Relaxed structures from a DFT study of B on Ga's site at the Ga core of the 90° Shockley partial in GaSb (F-43m)

They can include metastable forms and reference structures, such as a clean host or a free molecule. Learned potentials proposed many of the starting structures, and made any amorphous part.

The defect in the dipole's cell (BGa287Sb288, charge -2), relaxed in r2SCAN:
576
Lattice="21.2393 -21.3152 0.0118 23.7565 21.3152 -0.032 0 0 17.3492" pbc="T T T"
Sb 22.127 -18.206 0.019
Ga 24.603 -17.306 0.019
Sb 16.967 -14.642 0.011
Sb 24.49 -14.649 0.013
Ga 19.476 -13.75 0.015
Ga 26.956 -13.713 0.007
Sb 11.874 -11.11 0.02
Sb 19.439 -11.086 0.012
Sb 26.92 -11.072 0.003
Ga 21.949 -10.204 0.009
Sb 29.429 -7.56 -0.001
Sb 21.98 -7.546 0.011
Ga 24.487 -6.654 0.007
Ga 31.922 -6.702 0.015
Ga 9.305 -6.613 0.018
Ga 16.975 -6.641 0.002
Sb 31.951 -4.059 0.006
Sb 17.099 -3.977 0.001
Sb 24.601 -3.998 0.011
Sb 9.217 -3.945 0.023
Ga 4.148 -3.103 0.022
Ga 19.653 -3.107 0.005
Ga 27.107 -3.093 -0.004
Sb 20.003 -0.461 0.006
Sb 27.436 -0.45 -0.014
Ga 22.517 0.453 -0.007
Sb 30.419 3.038 -0.015
Sb 38.341 3.05 -0.002
Sb 8.336 3.118 0.026
Sb 22.845 3.101 0.002
Ga 33.031 3.855 0.023
Ga 25.376 4.002 -0.001
Ga 40.834 4.012 -0.011
Ga 17.925 4.066 0.05
Sb 33.084 6.567 0.005
Sb 18.07 6.689 0.005
Sb 25.499 6.662 0.001
Ga 13.153 7.49 0.011
Ga 28.023 7.544 0.005
Ga 35.611 7.502 -0.014
Ga 20.554 7.567 -0.001
Sb 13.141 10.133 0.004
Sb 20.571 10.21 -0.002
Sb 28.062 10.21 -0.001
Ga 15.608 11.041 0.016
Ga 23.059 11.107 -0.006
Ga 30.581 11.096 0.006
Sb 15.583 13.675 0.042
Sb 23.022 13.76 -0.011
Sb 30.557 13.769 -0.006
Ga 18.053 14.573 -0.017
Ga 25.514 14.654 -0.01
Sb 25.411 17.311 -0.016
Ga 20.403 18.176 -0.014
Ga 34.453 -3.289 0.133
Sb 3.792 -0.445 0.113
Ga 8.604 0.436 0.096
Ga 1.257 0.452 0.054
Sb 15.403 3.331 0.229
Ga 14.953 0.71 0.369
Sb 34.926 -0.703 0.571
Ga 12.678 0.714 1.355
Sb 37.566 -0.646 1.9
Sb 13.226 -3.854 2.01
Sb 12.162 3.293 2.028
Sb 30.628 -11.097 2.146
Ga 13.17 -6.545 2.098
Ga 37.996 -3.252 2.148
Sb 31.012 -0.479 2.098
Ga 26.215 0.462 2.145
Ga 7.041 4.059 2.13
B 14.311 4.151 2.124
Ga 9.42 7.593 2.1
Sb 18.387 -18.195 2.18
Ga 20.876 -17.294 2.187
Sb 20.749 -14.639 2.181
Sb 28.192 -14.618 2.157
Ga 15.644 -13.804 2.18
Ga 23.242 -13.753 2.178
Sb 15.643 -11.111 2.173
Sb 23.199 -11.098 2.175
Ga 33.133 -10.295 2.158
Ga 10.618 -10.166 2.19
Ga 18.167 -10.207 2.183
Ga 25.689 -10.198 2.176
Sb 33.117 -7.671 2.161
Sb 10.632 -7.465 2.181
Sb 18.204 -7.532 2.19
Sb 25.714 -7.548 2.174
Ga 20.734 -6.659 2.183
Ga 28.209 -6.663 2.163
Sb 5.455 -3.969 2.199
Sb 20.856 -3.996 2.192
Sb 28.3 -4.011 2.163
Ga 23.383 -3.096 2.178
Ga 30.799 -3.142 2.18
Ga 7.96 -3.022 2.235
Ga 15.855 -3.039 2.151
Sb 16.411 -0.425 2.247
Sb 23.681 -0.444 2.186
Ga 18.902 0.447 2.209
Ga 42.537 0.47 2.155
Sb 34.264 2.978 2.247
Sb 4.607 3.101 2.177
Sb 19.151 3.101 2.174
Sb 26.615 3.105 2.17
Ga 36.917 3.837 2.155
Ga 21.646 3.999 2.176
Ga 29.194 3.963 2.165
Sb 14.348 6.464 2.16
Sb 29.286 6.639 2.17
Sb 36.873 6.554 2.151
Sb 21.763 6.656 2.169
Ga 16.794 7.485 2.168
Ga 31.836 7.491 2.186
Ga 24.263 7.558 2.169
Sb 16.823 10.131 2.175
Sb 24.303 10.218 2.165
Sb 31.865 10.192 2.171
Ga 19.303 11.05 2.167
Ga 26.808 11.114 2.166
Sb 19.278 13.704 2.163
Sb 26.786 13.777 2.162
Ga 21.753 14.619 2.159
Ga 29.294 14.682 2.166
Sb 21.652 17.274 2.15
Ga 24.119 18.186 2.151
Sb 23.793 20.848 2.17
Ga 35.592 -6.821 2.251
Sb 35.561 -4.197 2.323
Ga 5.092 0.457 2.266
Sb 7.68 -0.36 2.43
Ga 33.49 0.405 2.496
Sb 12.643 -0.357 3.864
Sb 15.315 3.227 4.055
Ga 12.071 -2.96 4.225
Sb 41.241 -0.468 4.247
Ga 38.663 0.432 4.183
Ga 10.754 4.117 4.186
Sb 16.963 -14.657 4.344
Sb 24.48 -14.655 4.347
Ga 19.473 -13.762 4.347
Ga 26.958 -13.765 4.34
Sb 19.441 -11.099 4.346
Sb 26.905 -11.12 4.339
Ga 14.387 -10.161 4.332
Ga 21.95 -10.215 4.344
Ga 29.387 -10.249 4.32
Sb 21.985 -7.556 4.345
Sb 29.378 -7.619 4.33
Sb 14.406 -7.464 4.306
Ga 31.882 -6.853 4.328
Ga 24.489 -6.656 4.341
Sb 31.87 -4.238 4.323
Sb 39.208 -4.069 4.344
Sb 24.604 -4.001 4.34
Ga 27.11 -3.106 4.331
Sb 27.371 -0.452 4.331
Ga 29.876 0.42 4.279
Ga 1.246 0.456 4.347
Ga 15.114 0.521 4.335
Sb 22.854 3.103 4.346
Sb 38.312 3.081 4.31
Sb 8.273 3.231 4.298
Ga 17.858 3.993 4.286
Ga 25.383 4.007 4.339
Ga 40.833 3.995 4.308
Sb 18.04 6.635 4.33
Sb 10.655 6.739 4.257
Sb 25.51 6.671 4.336
Ga 13.155 7.518 4.288
Ga 20.527 7.534 4.335
Ga 35.621 7.498 4.33
Ga 28.036 7.561 4.332
Sb 13.138 10.156 4.308
Sb 20.556 10.183 4.332
Sb 28.085 10.235 4.33
Ga 15.621 11.014 4.348
Ga 23.044 11.091 4.333
Ga 30.609 11.142 4.33
Sb 23.01 13.746 4.33
Sb 30.619 13.832 4.326
Ga 18.049 14.597 4.334
Ga 25.499 14.64 4.327
Sb 25.386 17.296 4.323
Ga 20.405 18.194 4.309
Sb 22.13 -18.204 4.356
Ga 24.608 -17.305 4.357
Sb 11.877 -11.112 4.353
Ga 16.951 -6.604 4.359
Ga 9.386 -6.499 4.359
Sb 17.04 -3.93 4.37
Sb 9.41 -3.788 4.362
Ga 4.114 -3.117 4.356
Ga 19.615 -3.086 4.358
Sb 3.758 -0.457 4.364
Sb 19.965 -0.439 4.441
Ga 22.506 0.453 4.388
Sb 30.421 3.05 4.361
Ga 33.049 3.879 4.429
Sb 33.084 6.581 4.386
Sb 15.605 13.638 4.377
Ga 34.289 -3.307 4.485
Ga 8.791 0.657 4.703
Sb 33.788 -0.709 4.947
Ga 11.067 0.657 5.71
Sb 31.185 -0.672 6.296
Sb 37.686 -0.499 6.423
Ga 42.465 0.446 6.449
Sb 11.819 3.145 6.376
Ga 14.298 4.019 6.388
Ga 9.426 7.58 6.444
Sb 18.353 -18.209 6.519
Ga 20.851 -17.311 6.522
Sb 20.734 -14.652 6.522
Sb 28.191 -14.617 6.521
Ga 23.231 -13.768 6.519
Ga 15.697 -13.749 6.514
Sb 15.67 -11.074 6.498
Sb 23.187 -11.11 6.517
Sb 30.633 -11.103 6.485
Ga 33.135 -10.29 6.493
Ga 10.621 -10.171 6.522
Ga 18.19 -10.193 6.514
Ga 25.678 -10.216 6.507
Sb 33.115 -7.659 6.513
Sb 25.697 -7.567 6.512
Sb 10.632 -7.471 6.524
Sb 18.226 -7.528 6.51
Ga 35.599 -6.819 6.544
Ga 20.753 -6.655 6.514
Ga 28.192 -6.703 6.504
Ga 13.165 -6.544 6.494
Sb 28.252 -4.06 6.508
Sb 5.429 -4.005 6.512
Sb 20.876 -3.997 6.512
Sb 13.209 -3.849 6.481
Ga 30.747 -3.272 6.48
Ga 37.951 -3.164 6.492
Ga 23.406 -3.1 6.515
Ga 7.922 -3.049 6.51
Ga 15.793 -2.96 6.54
Sb 23.741 -0.452 6.532
Ga 26.252 0.471 6.521
Sb 4.625 3.118 6.504
Sb 19.061 3.1 6.478
Sb 26.609 3.116 6.514
Ga 21.59 3.985 6.49
Ga 29.167 3.993 6.504
Ga 37.03 3.973 6.52
Ga 7.085 4.063 6.5
Sb 21.748 6.645 6.505
Sb 36.945 6.648 6.498
Sb 14.325 6.661 6.487
Sb 29.277 6.662 6.508
Ga 16.819 7.51 6.499
Ga 24.255 7.543 6.504
Ga 31.815 7.542 6.523
Sb 16.849 10.145 6.511
Sb 24.295 10.203 6.501
Sb 31.856 10.225 6.507
Ga 19.322 11.065 6.5
Ga 26.802 11.093 6.5
Sb 19.293 13.713 6.495
Sb 26.773 13.756 6.495
Ga 21.759 14.645 6.494
Ga 29.278 14.651 6.49
Sb 21.652 17.303 6.487
Ga 24.123 18.207 6.49
Sb 23.789 20.868 6.48
Sb 35.563 -4.194 6.591
Sb 7.336 -0.433 6.624
Ga 4.861 0.455 6.564
Ga 18.649 0.46 6.588
Sb 34.508 3.049 6.59
Sb 16.032 -0.284 6.7
Ga 35.23 0.463 6.797
Sb 11.07 -0.41 8.214
Sb 14.441 -7.507 8.642
Ga 11.706 -3.002 8.558
Sb 27.546 -0.454 8.622
Ga 30.141 0.433 8.607
Ga 38.815 0.381 8.647
Sb 30.467 3.084 8.645
Sb 15.499 3.248 8.638
Ga 10.691 4.095 8.565
Sb 10.645 6.72 8.612
Sb 22.13 -18.205 8.689
Ga 24.61 -17.308 8.682
Sb 24.488 -14.652 8.686
Sb 16.965 -14.647 8.69
Ga 19.474 -13.751 8.694
Ga 26.954 -13.722 8.678
Sb 11.88 -11.099 8.695
Sb 19.44 -11.084 8.691
Sb 26.92 -11.081 8.676
Ga 14.402 -10.189 8.67
Ga 21.952 -10.203 8.688
Ga 29.411 -10.207 8.655
Sb 29.422 -7.568 8.672
Sb 21.985 -7.542 8.69
Ga 24.496 -6.651 8.688
Ga 31.921 -6.731 8.681
Ga 9.3 -6.621 8.694
Ga 16.975 -6.619 8.673
Sb 31.955 -4.087 8.68
Sb 39.197 -4.077 8.651
Sb 9.209 -3.956 8.697
Sb 17.09 -3.951 8.661
Sb 24.615 -3.991 8.69
Ga 4.147 -3.101 8.694
Ga 19.65 -3.096 8.682
Ga 27.131 -3.096 8.686
Sb 41.344 -0.467 8.658
Sb 20.002 -0.45 8.68
Ga 1.24 0.451 8.713
Ga 22.527 0.454 8.683
Sb 38.334 3.038 8.677
Sb 8.276 3.11 8.664
Sb 22.824 3.104 8.669
Ga 33.071 3.914 8.707
Ga 25.36 4.001 8.678
Ga 40.828 4.001 8.671
Ga 17.98 4.055 8.674
Sb 33.093 6.607 8.675
Sb 18.062 6.686 8.678
Sb 25.495 6.66 8.678
Ga 28.022 7.537 8.682
Ga 35.628 7.515 8.669
Ga 13.128 7.566 8.655
Ga 20.545 7.568 8.673
Sb 13.122 10.19 8.662
Sb 20.571 10.214 8.673
Sb 28.06 10.205 8.675
Ga 15.62 11.019 8.674
Ga 23.058 11.111 8.668
Ga 30.578 11.093 8.682
Sb 15.6 13.642 8.69
Sb 23.021 13.765 8.663
Sb 30.552 13.765 8.67
Ga 18.049 14.596 8.654
Ga 25.513 14.658 8.664
Sb 25.409 17.314 8.657
Ga 20.398 18.19 8.658
Ga 34.451 -3.29 8.794
Sb 3.78 -0.444 8.779
Ga 8.601 0.432 8.762
Ga 14.935 0.693 9.007
Sb 34.896 -0.697 9.142
Ga 12.655 0.669 10.022
Sb 13.222 -3.855 10.683
Sb 37.495 -0.642 10.721
Sb 11.877 3.159 10.705
Sb 28.189 -14.618 10.833
Sb 15.647 -11.105 10.849
Sb 30.623 -11.092 10.824
Ga 33.117 -10.27 10.844
Ga 28.223 -6.656 10.845
Ga 13.169 -6.545 10.773
Ga 37.973 -3.248 10.835
Ga 15.849 -3.029 10.822
Ga 26.323 0.448 10.83
Ga 42.531 0.464 10.821
Sb 19.131 3.102 10.849
Sb 26.619 3.102 10.84
Ga 36.923 3.834 10.839
Ga 7.034 4.059 10.803
Ga 14.287 4.15 10.812
Sb 29.294 6.629 10.842
Sb 36.88 6.554 10.833
Sb 21.757 6.657 10.842
Sb 14.353 6.759 10.844
Ga 9.414 7.598 10.776
Ga 16.848 7.563 10.848
Ga 24.258 7.559 10.845
Sb 24.301 10.219 10.84
Sb 31.864 10.195 10.847
Ga 19.328 11.095 10.841
Ga 26.807 11.114 10.84
Sb 19.287 13.741 10.836
Sb 26.785 13.778 10.836
Ga 21.761 14.64 10.832
Ga 29.293 14.682 10.842
Sb 21.652 17.29 10.823
Ga 24.12 18.196 10.823
Sb 23.792 20.856 10.834
Sb 18.389 -18.198 10.86
Ga 20.881 -17.295 10.863
Sb 20.752 -14.64 10.857
Ga 15.648 -13.8 10.859
Ga 23.245 -13.753 10.854
Sb 23.206 -11.097 10.852
Ga 10.62 -10.167 10.869
Ga 18.168 -10.193 10.859
Ga 25.698 -10.197 10.852
Sb 33.104 -7.648 10.856
Sb 10.631 -7.467 10.857
Sb 18.204 -7.513 10.864
Sb 25.727 -7.545 10.853
Ga 35.603 -6.877 10.885
Ga 20.739 -6.647 10.859
Sb 35.576 -4.278 10.943
Sb 5.454 -3.967 10.873
Sb 20.864 -3.983 10.866
Sb 28.324 -4.004 10.854
Ga 30.834 -3.154 10.867
Ga 23.399 -3.087 10.859
Ga 7.961 -3.019 10.911
Sb 31.091 -0.495 10.876
Sb 16.397 -0.412 10.913
Sb 23.747 -0.439 10.853
Ga 18.891 0.448 10.881
Ga 5.088 0.459 10.933
Sb 34.27 3.001 10.906
Sb 4.6 3.103 10.85
Ga 29.203 3.947 10.855
Ga 21.629 4.001 10.85
Ga 31.84 7.496 10.869
Sb 16.855 10.192 10.855
Sb 7.679 -0.354 11.101
Ga 33.548 0.42 11.083
Sb 12.665 -0.372 12.556
Ga 12.075 -2.967 12.907
Ga 38.741 0.399 12.89
Ga 10.678 4.118 12.902
Sb 10.657 6.744 12.927
Sb 22.143 -18.198 13.036
Ga 24.624 -17.298 13.043
Sb 16.966 -14.66 13.02
Sb 24.489 -14.647 13.025
Ga 19.474 -13.759 13.022
Ga 26.967 -13.751 13.019
Sb 11.879 -11.114 13.03
Sb 19.444 -11.093 13.018
Sb 26.925 -11.101 13.019
Ga 14.387 -10.158 13.008
Ga 21.955 -10.209 13.018
Ga 29.407 -10.209 13.001
Sb 29.417 -7.573 13.015
Sb 14.405 -7.459 12.983
Sb 21.994 -7.549 13.018
Ga 31.912 -6.739 13.03
Ga 16.948 -6.59 13.035
Ga 24.5 -6.647 13.018
Ga 9.385 -6.499 13.035
Sb 39.209 -4.055 13.024
Sb 24.627 -3.992 13.017
Sb 9.41 -3.787 13.039
Ga 4.114 -3.113 13.03
Ga 19.612 -3.078 13.031
Ga 27.139 -3.093 13.029
Sb 34.919 -0.702 12.996
Sb 3.764 -0.453 13.037
Sb 27.475 -0.451 13.032
Sb 41.31 -0.457 12.959
Ga 1.254 0.461 13.014
Ga 22.521 0.455 13.042
Sb 30.432 3.039 13.045
Sb 15.42 3.116 12.998
Sb 22.835 3.107 13.026
Sb 38.309 3.052 12.996
Sb 8.214 3.232 13.007
Ga 17.909 3.984 13.014
Ga 25.375 3.999 13.016
Ga 40.818 3.99 12.986
Sb 18.033 6.636 13.015
Sb 25.51 6.665 13.006
Ga 20.521 7.535 13.01
Ga 35.623 7.495 13.01
Ga 13.13 7.605 13.009
Ga 28.038 7.554 13.004
Sb 13.124 10.224 13.015
Sb 20.558 10.187 13.004
Sb 28.085 10.23 13.002
Ga 15.625 11.04 13.034
Ga 23.044 11.093 13.008
Ga 30.609 11.139 13.009
Sb 23.009 13.749 13.003
Sb 30.618 13.83 13.002
Ga 18.051 14.616 13.011
Ga 25.499 14.643 13.002
Sb 25.386 17.299 12.995
Ga 20.411 18.205 12.988
Sb 31.927 -4.105 13.06
Sb 17.032 -3.911 13.051
Ga 34.394 -3.261 13.081
Sb 19.972 -0.432 13.104
Ga 15.148 0.446 13.07
Ga 33.041 3.872 13.1
Sb 33.09 6.577 13.061
Sb 15.603 13.662 13.056
Ga 30.031 0.377 13.153
Ga 8.796 0.666 13.376
Ga 11.075 0.662 14.384
Sb 37.7 -0.484 15.137
Ga 42.535 0.453 15.132
Sb 11.823 3.152 15.052
Ga 9.428 7.591 15.113
Sb 18.361 -18.208 15.193
Ga 20.856 -17.306 15.198
Sb 20.742 -14.645 15.195
Sb 28.194 -14.609 15.203
Ga 15.683 -13.762 15.185
Ga 23.238 -13.758 15.195
Sb 15.664 -11.084 15.171
Sb 23.198 -11.099 15.191
Sb 30.638 -11.091 15.164
Ga 33.135 -10.265 15.211
Ga 10.62 -10.172 15.197
Ga 18.185 -10.198 15.184
Ga 25.689 -10.195 15.181
Sb 33.121 -7.63 15.207
Sb 10.632 -7.471 15.199
Sb 18.223 -7.532 15.18
Sb 25.72 -7.543 15.188
Ga 35.602 -6.78 15.232
Ga 20.75 -6.656 15.184
Ga 28.217 -6.653 15.184
Ga 13.164 -6.543 15.174
Sb 5.43 -4.001 15.187
Sb 20.874 -3.999 15.18
Sb 28.323 -4.008 15.197
Sb 13.208 -3.847 15.169
Ga 23.404 -3.1 15.182
Ga 37.976 -3.139 15.183
Ga 7.923 -3.044 15.188
Ga 30.79 -3.036 15.198
Sb 23.735 -0.452 15.19
Sb 31.476 -0.498 15.186
Ga 4.866 0.457 15.242
Ga 26.246 0.462 15.176
Sb 4.631 3.122 15.204
Sb 19.062 3.101 15.218
Sb 26.614 3.11 15.183
Ga 36.993 3.932 15.187
Ga 14.306 4.011 15.227
Ga 21.591 3.985 15.197
Ga 29.175 3.995 15.185
Ga 7.09 4.071 15.227
Sb 21.751 6.645 15.178
Sb 36.932 6.618 15.176
Sb 14.329 6.656 15.159
Sb 29.277 6.662 15.182
Ga 16.817 7.523 15.185
Ga 24.258 7.541 15.175
Ga 31.818 7.529 15.201
Sb 16.844 10.162 15.198
Sb 24.297 10.203 15.174
Sb 31.858 10.216 15.184
Ga 19.323 11.064 15.173
Ga 26.803 11.093 15.172
Sb 19.294 13.709 15.165
Sb 26.774 13.757 15.167
Ga 21.76 14.642 15.17
Ga 29.279 14.653 15.166
Sb 21.656 17.297 15.161
Ga 24.126 18.205 15.167
Sb 23.835 20.87 15.166
Sb 35.577 -4.156 15.257
Ga 15.797 -2.975 15.251
Sb 7.344 -0.427 15.301
Ga 18.666 0.458 15.267
Sb 34.467 2.988 15.255
Sb 16.06 -0.304 15.429
Ga 35.083 0.355 15.404
Sb 11.084 -0.374 16.906
Ga 11.713 -2.976 17.243
Ga 29.989 0.38 17.162
Ga 14.396 -10.199 17.343
Ga 29.412 -10.201 17.332
Sb 14.438 -7.517 17.317
Sb 39.208 -4.104 17.323
Sb 41.408 -0.472 17.328
Ga 38.925 0.426 17.254
Ga 10.766 4.104 17.276
Sb 10.647 6.725 17.28
